First-principles data

- SrY4Se5 (R-3m): HSE12 density of states within about 0.4 eV of the Fermi level 0.315 states/eV per atom